Computed values

hybrid DFT (HSE06) predicts that K2MgTiTe4 [I-42m] (remark: without LO-TO splitting) has a top zone-centre optical mode of 292 cm^-1.
MS2 predicts that MgV2O6 [C2/m] has a computed lowest direct band-gap energy E_dir of 3.082 eV.
DFT (LDA) gives TiTaNb2 [Fm-3m] an elastic constant C44 of 19.74 GPa, a Poisson's ratio (Hill) of 0.429, a longitudinal sound speed in the polycrystalline material of 4.541 km/s, a v_t (polycrystal) of 1.601 km/s and a Debye characteristic temperature from elastic data of 211.8 K.
DFT (PBEsol) gives 2H-silver aluminium oxide a bulk modulus B of 171 GPa.